[r2SCAN+rVV10] NaTl3U2S6 (space group C2/m): first-neighbor distance r(U–S) = 2.55 Å, first-neighbor distance r(Na–S) = 2.86 Å, first-neighbor distance r(Tl–S) = 3.16 Å